* Si11C [Pmm2], Bi atom occupying a Si lattice site (site 5 of 7), 1 in every 44 substituted: vdW-DF-cx calculated energy gap between occupied and unoccupied states 0.000 eV
* AgCuHgGeTe4 [I-4], neutral antisite Ge on the Ag sublattice, supercell size: 32 atoms: PBEsol calculated energy gap between occupied and unoccupied states 0.000 eV
* InAlBi2 [I-42d], Sn substituting for In, 1 in 8: HSE06 calculated energy gap between occupied and unoccupied states 0.000 eV
* HgZnSeTe [P3m1], neutral interstitial Te, supercell size: 32 atoms: AM05 calculated energy gap between occupied and unoccupied states 0.000 eV
* In4AlP2Sb3 [P1], neutral Sb vacancy (site 3 of 3), supercell size: 30 atoms: PBEsol calculated energy gap between occupied and unoccupied states 0.000 eV
* NiWO4 [P2/c], As atom occupying an O lattice site (next to 2 Ni and 1 W), 1 in every 16 substituted: PBEsol (remark: not the ground state; doubtful: the moment doesn't fit the electron count, so bands are partly filled on this k-mesh) calculated energy gap between occupied and unoccupied states 0.000 eV
* CuHg2AlTe4 [Pmn2_1], As atom occupying a Te lattice site (site 1 of 3), As doping level: 12.5%: HSE06 (remark: doubtful: the run may have ended in a false, metastable or unconverged electronic or spin state) calculated energy gap between occupied and unoccupied states 0.000 eV
* Ga7AlAs2Sb6 [Cm], neutral Ga vacancy (site 4 of 5), supercell size: 32 atoms: r2SCAN calculated energy gap between occupied and unoccupied states 0.000 eV
* Sr6PdNi [P-31c]: r2SCAN+rVV10 calculated energy gap between occupied and unoccupied states 0.000 eV
* HfZrTiPd4As4 [P1], neutral Zr interstitial, 33-atom cell: SG4 calculated energy gap between occupied and unoccupied states 0.000 eV
* LiMnO2 [Fddd], Zn atom occupying a Li lattice site, 1 in every 8 substituted: r2SCAN+rVV10 calculated energy gap between occupied and unoccupied states 0.371 eV
* Be2Hg5Te7 [Cm]: WC calculated energy gap between occupied and unoccupied states 0.000 eV
* TlSe-type InGaTe2 [I4/mcm], Pb atom occupying an In lattice site, 1 in every 8 substituted: r2SCAN calculated energy gap between occupied and unoccupied states 0.000 eV
* KBaVF6 [P3m1]: HSE06 calculated energy gap between occupied and unoccupied states 3.640 eV, largest single-site spin moment (m_max) 1.648 μB
* BaYF5 [C2/c], Eu atom occupying an Y lattice site, 1 in every 4 substituted: PBE0 calculated energy gap between occupied and unoccupied states 6.172 eV, net spin magnetic moment per cell 6 μB, largest single-site spin moment (m_max) 5.943 μB
* enargite (Cu3AsS4), Mn atom occupying an As lattice site, 1 in every 4 substituted: r2SCAN+rVV10 calculated energy gap between occupied and unoccupied states 0.000 eV